Simulation summary

Q: What does GGA-PBE give for Zn substituting for Mn in B2 PdMn [Pm-3m] (1 in 16)?
A: The a is 3.104 Å, the mean dopant-site bond length (CN = 8) is 2.660 Å and the per-atom volume change ΔV/V0 is -0.235 %.

Task: estimate the GGA-PBE result for a neutral Hf-on-Sn antisite defect (HfSn) in Hf1 O4 Sn1 [No. 109] (24 atoms/cell).
Answer: calculated width of the largest electronic gap close to EF 2.700 eV and calculated HOMO-LUMO gap 2.700 eV

Q: What does PET-OMat-S (machine-learned potential) give for Pd on the Pt site (PdPt) in C15 SrPt2 (substituted fraction x = 1/16)?
A: The energy of substitution is 0.34 eV.

Q: What does WC give for rucklidgeite (PbBi2Te4) [R-3m]?
A: The calculated direct band gap is 0.407 eV.